DFT results

tetragonal Ir5TaW4 (space group P4/mmm) by r²SCAN → energy of formation -0.36 eV/atom
tetragonal Au9BaCu2 (space group I41/amd) by r²SCAN → energy of formation -0.25 eV/atom
Co3Mn5O16 (space group Cm) by r²SCAN+U → energy of formation -1.43 eV/atom
orthorhombic NiRhRuTi (space group Pmmm) by r²SCAN → energy of formation -0.45 eV/atom